Computed values

crystal; case; theory; remark; length of the new Si-N bond in the product [Å]
amorphous Si₃N₄ with surface densities of 4.3 NH₂ and 4.3 NH per nm²; reaction N-H* + SiH(NMe2)3 → N-SiH(NMe2)2* + HNMe2 (SiH(NMe2)3 = tris(dimethylamino)silane), slab cell with a surface area of 1.16 nm²; r2SCAN+rVV10; "its edge-sharing tetrahedra may be unusually reactive; one patch of a glass that a learned potential made; the slab has a lower form"; 1.69